Simulation summary

Crystal; System; Functional; Substitution energy [eV]
CsCl-type iron monosilicide; Hf incorporated on the Fe sublattice (Hf_Fe), substituted fraction x = 1/16; PBEsol; 3.77